Compound	Symmetry	Case	Method	Elastic constant C<sub>44</sub> [GPa]	Polycrystalline Poisson's ratio ν (Hill average)	Longitudinal sound velocity v<sub>l</sub> (polycrystalline) [km/s]	Transverse elastic wave velocity in the polycrystal [km/s]	Debye temperature Θ<sub>D</sub> from the average sound velocity [K]
PdAl	Pm-3m	in the PdCu lattice	PBEsol	120.5	0.363	6.326	2.932	417.3